{"formula": "ordered Hf₀.₅Zr₀.₅O₂(110) surface", "sg": "I4₁/a, #88", "case": "3.6 Å thick film", "xc": "DFT (PBE)", "ionization energy [eV]": 6.2}
{"formula": "rutile HfO2", "sg": "P42/mnm", "case": "(001) surface, 9.6 Å film", "xc": "HSE06@PBE", "ionization energy [eV]": 7.3}
{"formula": "ordered In₀.₆Al₀.₂Ga₀.₂As(010) surface", "sg": "Cm, #8", "case": "8.4 Å thick film", "xc": "PBE0@PBE", "ionization energy [eV]": 5.7}
{"formula": "InAlCTe", "sg": "R3m", "case": "(11-20) surface, 5.8 Å film", "xc": "HSE06@PBE", "ionization energy [eV]": 5.1}